| Compound | Space group | Functional | Result |
|---|---|---|---|
| Ir₁₂Fe₃Mn | #123 | r2SCAN | Fermi-level density of states g(E_F) in the presence of SOC 0.83 per eV per atom; cohesive energy per atom with spin-orbit coupling (SOC) 5.99 eV per atom |
| Ta₂NpN₄ | #63 | r2SCAN | Fermi-level density of states g(E_F) in the presence of SOC 0.13 per eV per atom |
| W2Ru5SiB2 | P4/mbm | r2SCAN | Fermi-level density of states g(E_F) in the presence of SOC 0.36 per eV per atom; cohesive energy per atom with spin-orbit coupling (SOC) 6.67 eV per atom |
| Re₃As₇ | #229 | r2SCAN | Fermi-level density of states g(E_F) in the presence of SOC 0.48 per eV per atom |